gaseous [V(NHMe)4]2
functional: PBE0-D3(BJ)
remark: a ground state's spin is unsure
closest V-N separation between the central atom and its ligands: 1.858 Å
upper end of the range of central V to ligand N distances: 2.223 Å
intrinsic atomic orbital charge on the central V: 1.33 e
Bader charge of the central V atom: 1.99 e
M···M distance (M = central atom): 3.201 Å

bare Mo(110) surface, ordered monolayer of the phosphonic acid C8H19O3P (R-PO(OH)2 → RPO3* + H2, R = octyl), coverage 4.77 molecules nm⁻², 1 per surface cell
functional: rev-vdW-DF2
remark: not checked against measurements
monolayer formation energy per molecule from the uncoated substrate and the vapor (negative values favorable): -3.77 eV
energy change per unit area on reaction of the gas with the uncoated surface (negative if energy is released): -18.0 eV/nm²
bare-substrate work function: 4.83 eV

tBuCOOH adsorbed on amorphous SiO2 with 4.1 Si-CH3 per nm², 0.69 intact molecules per nm²
functional: rev-vdW-DF2//r2SCAN+rVV10
remark: not checked against measurements; one small patch, and a learned potential made the glass; at best metastable, as a reacted form is lower in r2SCAN+rVV10
electronic adsorption energy ΔE$_{ads}$, exothermic negative: -0.55 eV

reaction MnBr(CO)(g) + e⁻ → MnBr⁻(g) + CO⁺(g) + e⁻
functional: CCSD(T)//ωB97X-D3(BJ)
remark: not checked against measurements; spin-contaminated
thermodynamic threshold energy at 0 K: 12.89 eV

single gas-phase pair of neutral Ne and I atoms, most stable electronic state found within the spin-unrestricted approach
functional: scalar-relativistic r2SCAN
total spin squared ⟨S²⟩ at an interatomic distance of 0.5 Å: 0.76
total spin squared ⟨S²⟩ at an interatomic distance of 0.6 Å: 0.76
total spin squared ⟨S²⟩ at an interatomic distance of 0.7 Å: 0.75
total spin squared ⟨S²⟩ at an interatomic distance of 0.8 Å: 0.76
total spin squared ⟨S²⟩ at an interatomic distance of 0.9 Å: 0.76
total spin squared ⟨S²⟩ at an interatomic distance of 1 Å: 0.76

2H-molybdenum(IV) selenide [P6$_3$/mmc], Ru$_\text{Mo}$
functional: DD-RSH-CAM
minimum Ru–Se interatomic distance in charge state -1: 2.42 Å
Ru off-site displacement, q = -1: 0.29 Å

a-C:H (36% H) containing one added Na atom, in charge state +1, mean value across supercells
functional: r2SCAN meta-GGA
remark: the glass is a bond-switching model
Na Bader charge, transition-state configuration of migration: 0.89 e
total magnetic moment at the transition state of migration: 0 Bohr magnetons
nearest-neighbour distance of Na at the migration saddle point: 2.02 Å
E$_{strain}$ of the glass (transition state of migration): 0.26 eV

the aqueous cleavage of the Hf-N bond of Hf(OH)3-NHHf(OH)3 (a cluster model of the oxidised surface of a nitride of Hf) by HF, 3 further explicit waters, etchant at 1 mol/L, a path on which the metal first binds the new group
functional: ωB97M-V/C-PCM//B3LYP-D4
remark: this method missed its lab check; no saddle was found, so a constrained structure stands in for it; includes the metal's uptake of water; the metal may hold too few waters; forms with a further bridge, which can be much lower, were left out
Gibbs free energy of TS2 (Hf–N bond cleavage) relative to the separated reactants at 25 °C: -166.9 kJ mol⁻¹

tetragonal (P42/nmc) HfO2 with Ba on 3.12% of the cation sites and compensating vacancies on 1.56% of the O sites, clamped to the polar phase's (111) plane at +1% biaxial strain, in its own lowest orientation, one quasi-random Hf31BaO63 cell
functional: DFT-LDA
remark: not checked against measurements; the tetragonal cell is distorted, and is tetragonal only on average
shortest cell edge in the pseudocubic setting: 5.062 Å
intermediate pseudocubic lattice parameter: 5.067 Å
long-axis lattice parameter of the pseudocubic cell: 5.086 Å

reaction Ru(acac)3* + O* → Ru(acac)2* + CH3C(O)2CHC(CH3)O* on Ru(10-11), acac: acetylacetonate
functional: r2SCAN+rVV10//rev-vdW-DF2
remark: this method puts whole depositions too far uphill; close to its periodic image, so may depend on the cell's size
reaction energy with each species adsorbed separately: 0.25 eV

2H-molybdenum(IV) telluride, B$_\text{i}$
functional: DD-RSH-CAM
remark: a lower state may be missing; a charge may not be stable; this method missed its lab check on levels
photoluminescence linewidth at 300 K for recombination of a conduction-band electron with the defect in charge state +1: 0.24 eV

amorphous InGaZnO4, O atom (bonded to 2 In and 1 Ga at 1.80 to 2.13 Å), defect-free, quenched sample 5
functional: LAK on r2SCAN geometries
remark: such values missed their lab check; a learned potential made the glass; the sign means little, as η is near 1
nuclear quadrupole coupling constant C_Q of ¹⁷O: -4.24 MHz

single V atom on freestanding pristine monolayer 1H-NbS$_2$, saddle-point geometry for through-sheet diffusion
functional: rev-vdW-DF2
out-of-plane distance from the centre plane of the sheet: 0.58 Å
net Bader charge of V: 1.15 e
Hirshfeld spin population of V, N↑ − N↓: 0.00 Bohr magnetons
total magnetic moment: 0 Bohr magnetons
shortest V–S interatomic distance: 2.19 Å
shortest V–Nb interatomic distance: 2.50 Å

a-Ga-Zn-O (cation ratio Ga:Zn = 1:2), Zn atom (bonded to 4 O; 2.87 Å from the defect) at an O vacancy holding one H (charge +1; as H on metal; the missing O was bonded to 2 Ga and 1 Zn; nearest metals Ga at 1.7 Å, Zn at 2.9 Å, Ga at 3.0 Å, Zn at 3.4 Å and Zn at 3.4 Å)
functional: HSE06 on r2SCAN geometries
remark: such values missed their lab check; a learned potential made the glass; the sign means little, as η is near 1
⁶⁷Zn NQCC (C_Q): 10.0 MHz

VSi2 [P6222], off-center F on V's site
functional: r2SCAN meta-GGA
remark: not checked against measurements
ΔE$_f$ relative to the most stable F site (V-rich limit set by E$_f$ = 0 for a native defect): 2.43 eV
ΔE$_f$ relative to the most stable F site (Si-rich limit set by E$_f$ = 0 for a native defect): 0.00 eV
formation energy above that of the most favorable F site, for chemical potentials at the middle of their allowed range: 0.00 eV

the reaction (CH3)2NNH2* → N(CH3)2* + NH2* on Mo/N-terminated β-Mo2N(001)
functional: RPBE//rev-vdW-DF2
activation energy (E$_a$) relative to the adsorbed reactant state: 0.20 eV
E$_{TS}$ − E(gas-phase reactant): -0.33 eV